Calculated properties

At the DFT (r2SCAN) level, Hf5TaFe4 [P4/mmm] shows a states at the Fermi level per eV per atom of its element (Hf 5d) of 0.38, a states at the Fermi level per eV per atom of its element (Ta 5d) of 0.87 and a states at the Fermi level per eV per atom of its element (Fe 3d) of 0.38.